{"formula": "NbHf3C4", "sg": "Pmmm", "xc": "PET-OMAD-S (machine-learned potential)", "energy of formation [eV/atom]": -0.9}
{"formula": "Sc2TeS", "sg": "R3m", "xc": "BEEF-vdW", "energy of formation [eV/atom]": -1.5}
{"formula": "TiNbSb", "sg": "I4/mmm", "xc": "GGA-PBEsol", "energy of formation [eV/atom]": -0.4}
{"formula": "W2YLaN6", "sg": "Amm2", "xc": "r²SCAN", "energy of formation [eV/atom]": -1.2}
{"formula": "BeZnI4", "sg": "I222", "xc": "SevenNet-l3i5+D3(BJ) (machine-learned potential)", "energy of formation [eV/atom]": -0.8}
{"formula": "chalcopyrite BeGeN2", "xc": "DFT-LDA", "energy of formation [eV/atom]": -0.9}
{"formula": "AlCu2Si2", "sg": "P-3m1", "xc": "MACE-MPA-0 (machine-learned potential)", "energy of formation [eV/atom]": 0.1}
{"formula": "ScBiSe3", "sg": "P21/m", "xc": "optB88-vdW", "remark": "doubtful: it includes the strain energy of another functional's geometry", "energy of formation [eV/atom]": -1.0}